Calculated properties

Task: estimate the PBEsol ΔSCF on r²SCAN+rVV10 geometries result for a surface Pt atom (bonded to 9 Pt, and to O of the adsorbate; level with the adsorbate-free surface's top heavy atom) beside intact adsorbed hexafluoroacetylacetone (enol) on bare Pt(111) (coverage 0.94 per nm²) (remark: its lab check passed, but had no case like this).
Answer: EB(Pt 4f7/2) (EF = 0, calibrated to one experimental line) 71.23 eV and Pt 4f7/2 CLS relative to the substrate component 0.17 eV